Calculations on monoclinic Sc4Ir2In5 (P2/m, No. 10) with r2SCAN meta-GGA (remark: metallic, and in good metals electrons carry most of the heat) yield a B/G ratio of 1.98, a v_l of 4.08 km/s, a shear wave velocity of 2.24 km/s, a v_m of 2.50 km/s, a Debye temperature of 269 K and a theoretical minimum κ_L of 0.62 W/mK.

With r2SCAN meta-GGA, we obtain for tetragonal Ta6MoIr (I4/mmm, No. 139) a computed E_gap with SO coupling of 0.00 eV.

With r2SCAN+rVV10, we obtain for triclinic C13H10AgF3N4O3S (P-1, No. 2) a mean net atomic charge of Ag from Bader analysis of 0.63 e, a mean net atomic charge of C from Bader analysis of 0.40 e, a mean net atomic charge of O from Bader analysis of -1.40 e, a mean net atomic charge of N from Bader analysis of -1.05 e, a mean net atomic charge of H from Bader analysis of 0.11 e and a mean net atomic charge of S from Bader analysis of 3.50 e.

With r2SCAN meta-GGA, we obtain for orthorhombic Ba8CaMg2 (Immm, No. 71) a cell volume per atom of 53.6 Å^3/atom.